Simulation summary

Within hybrid DFT (HSE06), B on Si's site next to a vacancy of O in HfSiO4 [I41/amd] (in its lowest form at each charge) (remark: the supercell may bias an open shell's anisotropy; it may have changed its form; not checked against measurements) is found to have a Fermi level above E_V at which the stable charge state changes between +2 and +1, with +2% biaxial strain in the (001) plane of 0.176 eV.
Within hybrid DFT (HSE06), the O self-interstitial in alpha-quartz SiO₂ (most stable geometry for each charge state) (remark: the supercell may bias an open shell's anisotropy; it may have changed its form; not checked against measurements) is found to have a Fermi level above E_V at which the stable charge state changes between 0 and -1, with +2% biaxial strain in the (001) plane of 3.929 eV.
Within hybrid DFT (HSE06), the F–N complex (F_O–N_O) in θ-Al₂O₃ [C2/m] (most stable geometry for each charge state) (remark: a charge isn't stable at this strain; not checked against measurements) is found to have a Fermi level above E_V at which the stable charge state changes between 0 and -2, with +2% biaxial strain in the (001) plane of 6.362 eV.